{"compound": "Au5SbS4", "space_group": "P-1", "method": "r2SCAN+rVV10", "energy of formation [eV per atom]": -0.08}
{"compound": "SrMo2O6", "space_group": "Pmma", "method": "r2SCAN", "volume [Å³ per atom]": 15.3}
{"compound": "CaSiO3", "space_group": "R-3", "method": "r2SCAN", "shear modulus [GPa]": 87, "Young's modulus [GPa]": 223}
{"compound": "Mg2HfV", "space_group": "P4/m", "method": "r2SCAN", "net moment [μB per atom]": 0.00}
{"compound": "MnInO3", "space_group": "P63cm", "method": "r2SCAN+U", "magnetisation with spins free to turn [T]": 0.00, "net moment per magnetic atom with spins free to turn [μB]": 0.00}
{"compound": "Ag3ScGeO5", "space_group": "C2/m", "method": "r2SCAN", "volume [Å³ per atom]": 13.1}
{"compound": "CaMn2F6", "space_group": "P-3m1", "system": "start: HSE06", "method": "DFT (HSE06)", "band gap of the HSE06 run from which G0W0 starts [eV]": 5.75}
{"compound": "Ta2Zn4N", "space_group": "P3", "method": "r2SCAN", "volume [Å³ per atom]": 13.8}
{"compound": "MnInAl2", "space_group": "P4/nmm", "method": "r2SCAN", "largest atomic moment [μB]": 3.03, "magnetisation [T]": 0.04, "size of the spin polarisation at Fermi level [%]": 2, "lead of parallel spins over the best other order [meV per magnetic atom]": -37}
{"compound": "Rh2WO6", "space_group": "P42/mnm", "method": "HSE06", "calculated least direct gap [eV]": 1.37, "calculated band gap with spin-orbit coupling [eV]": 1.22, "density [g/cm³]": 8.40, "energy above competing phases [meV/atom]": -5}
{"compound": "MgW2MoN6", "space_group": "P1", "method": "HSE06", "calculated least direct gap [eV]": 0.93}
{"compound": "orthorhombic LaFeO3", "system": "transition: Néel", "experiment": "Curie-Weiss temperature = -2000 K (very approximate, Curie-Weiss law poorly obeyed)", "method": "r2SCAN fit to orders", "mean-field Néel temperature by the fit to orders [K]": 1129, "Curie-Weiss temperature by the fit to orders [K]": -1313, "magnon bandwidth by the fit to orders [meV]": 120, "magnon speed by the fit to orders [km/s]": 41.1}
{"compound": "Rh2Sn6Ge", "space_group": "C2/m", "method": "r2SCAN", "energy of formation [eV per atom]": -0.20}
{"compound": "Cr9Te", "space_group": "P4/mmm", "system": "double counting: fixed, bands: r2scan, kelvin: 600", "method": "r2SCAN+DMFT at 600 K with a fixed double counting, paramagnetic", "paramagnet's gap by DMFT [eV]": 0.0, "paramagnet's largest lasting local moment along one axis by DMFT [μB]": 2.23, "largest instantaneous local moment along one axis by DMFT [μB]": 3.02}
{"compound": "CaMn3V4O12", "space_group": "C2/m", "method": "r2SCAN+U", "net moment [μB per atom]": 0.95}
{"compound": "GaSnTaS5", "space_group": "P-3", "method": "r2SCAN+rVV10", "density [g/cm³]": 5.10, "energy above competing phases [meV/atom]": 66, "cohesive energy [eV/atom]": 4.59, "states at Fermi level [per eV per atom]": 0.25}